HSE06-D3(BJ)//r2SCAN+rVV10 with a ωB97M-V cluster correction gives the reaction Sn-O-H* + Ti(OMe)4 → Sn-O-Ti(OMe)3* + MeOH (next cycle's ligand exchange; following O-H* + SnCl4 → O-SnCl3* + HCl and then O-SnCl3* + H2O → O-SnCl2(OH)* + HCl and then O-SnCl2(OH)* + H2O → O-SnCl(OH)2* + HCl and then O-SnCl(OH)2* + H2O → O-Sn(OH)3* + HCl; the grafted Sn is bonded to one O and one OH of the surface) on (101) face of α-cristobalite (SiO2) bearing 4.9 single silanols (≡Si–OH) per square nanometre (1.63 nm² cell) (remark: not checked against measurements; the starting surface has a lower form) an adsorption energy before reaction (negative if bound) of -2.02 eV.